First-principles data

LAK predicts that Ni2Se3 (space group R-3) ((0001) biaxial strain, ε_∥ = -1.5%, ε_⊥ = 0) has a density of states N(E) averaged over approximately E_F ± 0.2 eV of 0.578 states/eV per atom.
PBEsol+SOC gives Zr4RuAlC2 (space group P-6m2) a density of states N(E) averaged over approximately E_F ± 0.2 eV of 0.622 states/eV per atom.